Simulation summary

optB88-vdW gives Sc2NO (space group R-3m, #166) a density of electronic states g(E) within roughly 0.4 eV on either side of the Fermi level of 0.269 states/eV per atom. r2SCAN gives a neutral tin vacancy defect (Vac_Sn) (site 1 of 3) in Sn4Cu3AuSr2 (space group P-4m2, #115) (30-site supercell) a density of electronic states g(E) within roughly 0.4 eV on either side of the Fermi level of 0.404 states/eV per atom. HSE03 predicts that AlRhY4 (space group F-43m, #216) has a density of electronic states g(E) within roughly 0.4 eV on either side of the Fermi level of 0.682 states/eV per atom. PBEsol predicts that a neutral Ru vacancy (site 1 of 3) in Ta5NbW3Ru3 (space group Pm) (24-atom cell) (remark: doubtful: the average over energy may be far from the value at the Fermi level itself, and can even change the other way) has a density of electronic states g(E) within roughly 0.4 eV on either side of the Fermi level of 0.502 states/eV per atom. BEEF-vdW predicts that InCu2Pt3 (space group Cmmm, #65) has a density of electronic states g(E) within roughly 0.4 eV on either side of the Fermi level of 0.388 states/eV per atom. r2SCAN predicts that a neutral scandium antisite on the copper site (Sc_Cu) (site 3 of 3) in Cu9Sc2Ca (space group C2/m, #12) (36-site supercell) (remark: doubtful: the k-mesh, or the interpolation on it, may be too coarse) has a density of electronic states g(E) within roughly 0.4 eV on either side of the Fermi level of 0.580 states/eV per atom. r2SCAN predicts that a neutral Au-on-La antisite in LaCuAuGe2 (space group I-4m2) (25-atom cell) has a density of electronic states g(E) within roughly 0.4 eV on either side of the Fermi level of 0.312 states/eV per atom. r2SCAN+SOC gives an arsenic-for-niobium substitution (As_Nb) in beta-niobium hemicarbide (1/18 substitution) a density of electronic states g(E) within roughly 0.4 eV on either side of the Fermi level of 0.426 states/eV per atom. PBEsol predicts that a neutral copper vacancy defect (Vac_Cu) in NiCoCuS4 (space group Imma, #74) (28-site supercell) has a density of electronic states g(E) within roughly 0.4 eV on either side of the Fermi level of 0.469 states/eV per atom. r2SCAN+SOC predicts that Bi substituting for Sr in SrCu2O3 (space group Cmmm) (1 in 6) has a density of electronic states g(E) within roughly 0.4 eV on either side of the Fermi level of 0.311 states/eV per atom. r2SCAN+SOC predicts that CuMgSb (space group Cmc2_1, #36) has a density of electronic states g(E) within roughly 0.4 eV on either side of the Fermi level of 0.118 states/eV per atom. optB88-vdW gives Mn8Ge (space group I4/mmm) a density of electronic states g(E) within roughly 0.4 eV on either side of the Fermi level of 1.258 states/eV per atom. HSE06 gives InZnMg3 (space group C2/m, #12) a density of electronic states g(E) within roughly 0.4 eV on either side of the Fermi level of 0.340 states/eV per atom. r2SCAN gives a neutral F vacancy (next to 1 Ag, 1 F and 2 Ni) in Ni2AgZnF8 (space group Cmmm) (24-atom cell) (remark: not the ground state) a density of electronic states g(E) within roughly 0.4 eV on either side of the Fermi level of 0.202 states/eV per atom, a spin polarisation in the vicinity of the Fermi level of -10.11 %, a M_tot per cell of 7.613 μ_B and a largest atomic spin magnetic moment of 1.752 μ_B. HSE06+D3(BJ) predicts that 1T-NbSe2 (space group P-3m1) has a density of electronic states g(E) within roughly 0.4 eV on either side of the Fermi level of 0.416 states/eV per atom. HISS predicts that Pd2HfMg (space group Fm-3m, #225) has a density of electronic states g(E) within roughly 0.4 eV on either side of the Fermi level of 0.473 states/eV per atom. HSE06 predicts that CuIrCa4 (space group C2/c, #15) has a density of electronic states g(E) within roughly 0.4 eV on either side of the Fermi level of 0.430 states/eV per atom. r2SCAN predicts that a neutral rhodium vacancy defect (Vac_Rh) (next to 12 Rh) in Rh4Fe (space group I4/mmm, #139) (25-site supercell) (remark: not the ground state) has a density of electronic states g(E) within roughly 0.4 eV on either side of the Fermi level of 1.234 states/eV per atom, a spin polarisation in the vicinity of the Fermi level of -4.97 % and a largest atomic spin magnetic moment of 3.304 μ_B. PBEsol gives a silver-for-copper substitution (Ag_Cu) in CuCo2MnN (space group P2/m, #10) (1/6 substitution) a density of electronic states g(E) within roughly 0.4 eV on either side of the Fermi level of 0.924 states/eV per atom, a spin polarisation in the vicinity of the Fermi level of -23.77 %, a M_tot per cell of 25.67 μ_B and a largest atomic spin magnetic moment of 2.301 μ_B. r2SCAN predicts that a cadmium-for-magnesium substitution (Cd_Mg) in Pt9YMg2 (space group P4/mmm, #123) (1/4 substitution) has a density of electronic states g(E) within roughly 0.4 eV on either side of the Fermi level of 0.749 states/eV per atom. HSE06 predicts that a neutral Te vacancy in CsTe2O6 (space group Fd-3m) (36-atom cell) (remark: doubtful: the run may have ended in a false, metastable or unconverged electronic or spin state) has a density of electronic states g(E) within roughly 0.4 eV on either side of the Fermi level of 0.323 states/eV per atom. LDA gives PdPt5Se12 (space group C2/m, #12) a density of electronic states g(E) within roughly 0.4 eV on either side of the Fermi level of 0.256 states/eV per atom. PBEsol gives InZr4GeN2 (space group P-6m2, #187) a density of electronic states g(E) within roughly 0.4 eV on either side of the Fermi level of 0.431 states/eV per atom. r2SCAN gives a neutral copper vacancy defect (Vac_Cu) (next to 4 Cu and 8 Pt) in CuPt2 (space group P-1, #2) (36-site supercell) a density of electronic states g(E) within roughly 0.4 eV on either side of the Fermi level of 0.845 states/eV per atom. HSE06 gives an indium-for-copper substitution (In_Cu) (site 2 of 2) in enargite Cu3AsS4 (1/12 substitution) a density of electronic states g(E) within roughly 0.4 eV on either side of the Fermi level of 0.250 states/eV per atom. HSE06 gives Sn4Au2NiPd (space group P2/m, #10) a density of electronic states g(E) within roughly 0.4 eV on either side of the Fermi level of 0.305 states/eV per atom. r2SCAN predicts that a neutral copper antisite on the aluminum site (Cu_Al) in Al2CuRh (space group Fm-3m, #225) (32-site supercell) has a density of electronic states g(E) within roughly 0.4 eV on either side of the Fermi level of 0.353 states/eV per atom. rev-vdW-DF2 predicts that WNbHf2C4 (space group P-1, #2) has a density of electronic states g(E) within roughly 0.4 eV on either side of the Fermi level of 0.316 states/eV per atom. MS0 gives a neutral tin antisite on the titanium site (Sn_Ti) in SnTi2WS8 (space group C2/m, #12) (36-site supercell) a density of electronic states g(E) within roughly 0.4 eV on either side of the Fermi level of 0.310 states/eV per atom. rMS-RPBEl predicts that an indium-for-gallium substitution (In_Ga) (site 2 of 2) in AlGa3Sb4 (space group I222, #23) (1/9 substitution) has a density of electronic states g(E) within roughly 0.4 eV on either side of the Fermi level of 0.389 states/eV per atom. HISS predicts that an antimony-for-tin substitution (Sb_Sn) (next to 3 In, 4 Ni and 2 Rh) in Sn3In3Ni5Rh (space group Pmm2, #25) (1/6 substitution) has a density of electronic states g(E) within roughly 0.4 eV on either side of the Fermi level of 0.332 states/eV per atom. vdW-DF2 gives Lu substituting for Y in YCu3Al2 (space group Cmcm) (1 in 4) a density of electronic states g(E) within roughly 0.4 eV on either side of the Fermi level of 0.446 states/eV per atom.